DFT results

Q: What does PBEsol give for Pd3Zn in P-6m2, No. 187?
A: The electronic DOS in a window of about ±0.2 eV centered on the Fermi energy is 0.941 states/eV per atom, the ⟨vF⟩ is 3.609 10⁵ m/s, the polarization-averaged intraband plasma energy is 5.934 eV, the ab-plane unscreened plasma frequency is 6.229 eV, the intraband plasma energy for polarisation parallel to the c axis is 5.295 eV and the ρ0λ averaged over transport directions is 8.693 10⁻¹⁶ Ω m².

Q: What does r²SCAN give for BHf2 in R-3m, No. 166?
A: The formation energy per atom is -0.51 eV per atom.

Q: What does PBEsol give for cotunnite-type CaH2 in Pnma?
A: The formation energy per atom is -0.62 eV per atom.
Measurements on CaH2 (Pnma) find a formation enthalpy of -45.1 kcal/mol, or -0.652 eV/atom (orthorhombic, C29 type).

Task: estimate the r²SCAN result for BaLaPt4 in F-43m, No. 216 (same cell size and shape as CaLaPt4).
Answer: bulk resistivity at room temperature 34.3 uOhm cm

Task: estimate the PBEsol result for ordered Sn0.4Si0.1Ge0.5 in R3m, No. 160.
Answer: formation energy per atom 0.06 eV per atom

Q: What does LDA give for O3RaTi in Pm-3m, No. 221?
A: The average volume per atom is 12.8 Å^3/atom.

Task: estimate the PET-OMat-S (machine-learned potential) result for C2CdN4Zn in R-3m, No. 166 (2/2 superlattice).
Answer: formation energy per atom -0.02 eV per atom

Q: What does PBEsol give for Ag2Al2S2SeTe in P1, No. 1 (remark: without LO-TO splitting)?
A: The ω_max(Γ) is 419 cm^-1.